1. tetragonal FeW$_2$Ta$_3$ in No. 123, substitutional Os on the Fe site (Os$_\text{Fe}$), 1 of 4 replaced: PET-OMat-S (machine-learned potential) substitution energy E$_{sub}$ -0.78 eV